Simulation summary

Calculations on orthorhombic CaLaRh2Ga4 [Amm2] with r²SCAN yield a formation energy of -0.76 eV per atom. With r²SCAN, we obtain for Sc5NbCo6 [Immm] a formation energy of -0.29 eV per atom. With r²SCAN, we obtain for WMn2B [Cmcm] a formation energy of -0.20 eV per atom. Calculations on tetragonal Ca2Pt4Al3Si [P-4m2] with r²SCAN yield a formation energy of -1.07 eV per atom.